compound	space group	method	remark	magnetization M [μ_B/atom]
LiNi2Al	Fm-3m	r2SCAN	-	0.1
Mn3Se2S4	P3m1	r²SCAN+rVV10	the magnetic order is undecided	1.0
RhVO4	I41md	r2SCAN	-	0.0
SrBeN3	P4/mbm	PBE	-	0.0